Computed values

GGA-PBEsol predicts that Nb₂CN (R3̄m) has a formation enthalpy of -1.0 eV/atom.
MACE-MPA-0 (machine-learned potential) gives ordered Zr₀.₅Ti₁.₅CrN₃ (P2/m) a formation enthalpy of -1.3 eV/atom.
r²SCAN predicts that GaLiSeS (Cm) (remark: doubtful: it includes the strain energy of another functional's geometry) has a formation enthalpy of -1.0 eV/atom.
MACE-MPA-0 (machine-learned potential) predicts that YRe2GeC (Cmcm) has a formation enthalpy of -0.3 eV/atom.
GGA-PBE predicts that Mn3Sn (P63/mmc) (remark: doubtful: it includes the strain energy of another functional's geometry) has a formation enthalpy of 0.1 eV/atom.
GGA-PBEsol gives tetragonal SrHfO3 (I4/mcm) (remark: doubtful: it includes the strain energy of another functional's geometry) a formation enthalpy of -3.6 eV/atom. In experiments on SrHfO3 (monoclinic), the formation enthalpy is -1827 kJ/mol, or -3.787 eV/atom.
r²SCAN predicts that ordered Zr₀.₂₅Hf₀.₂₅Ti₀.₅O₂ (C222) (remark: doubtful: it includes the strain energy of another functional's geometry) has a formation enthalpy of -3.6 eV/atom.
r²SCAN predicts that HfSnO4 (Pmma) has a formation enthalpy of -2.6 eV/atom.
DFT-LDA gives elpasolite InAgCs₂Cl₆ a formation enthalpy of -1.7 eV/atom.
SevenNet-0 (machine-learned potential) gives ordered SnAs₀.₇₅P₀.₂₅ (Pm3̄m) a formation enthalpy of -0.1 eV/atom.
rev-vdW-DF2 gives SnSO4 (Pnma) a formation enthalpy of -1.5 eV/atom. Experiment gives it a formation enthalpy of -887 kJ/mol, or -1.53 eV/atom.
r2SCAN+rVV10 gives NiFeMn (I4mm) (remark: not the ground state; doubtful: it includes the strain energy of another functional's geometry) a formation enthalpy of 0.0 eV/atom.
GGA-PBE predicts that B1 KI has a formation enthalpy of -1.6 eV/atom. As measured, it has a formation enthalpy of -327.9 kJ/mol (298 K).
rev-vdW-DF2 predicts that a sheet of WSTe (P-3m1) (1 layer) has a formation enthalpy of -0.3 eV/atom.
GGA-PBE predicts that Fe₉Y₂Gd (R3m) has a formation enthalpy of 0.0 eV/atom.
rev-vdW-DF2 predicts that ordered Cd₀.₂₅Mg₀.₅Zn₀.₂₅Te (Pm) (remark: doubtful: it includes the strain energy of another functional's geometry) has a formation enthalpy of -0.6 eV/atom.